Simulation summary

ordered Ti₅Al₀.₅Ga₀.₅ (space group C2/m) by DFT (LDA) (remark: doubtful: it includes the strain energy of another functional's geometry) => ΔH_mix relative to Ti₅Al (Cmmm) and Ti₅Ga (Cmmm) 0.871 meV atom⁻¹